Task: estimate the B2GP-PLYP-D3(BJ)//ωB97X-D3(BJ) result for the loss of F⁻ from WF(OH) on gas-phase electron attachment to leave neutral W(OH) (remark: not checked against measurements; a ground state's spin is unsure).
Answer: thermochemical threshold energy at 0 K 3.07 eV